Task: estimate the PBE result for a sheet of Mo2WS3Te3 (remark: doubtful: the cell and its end members may not have kept one structure).
Answer: mixing energy relative to isostructural MoSTe and WSTe sheets -3.009 meV atom⁻¹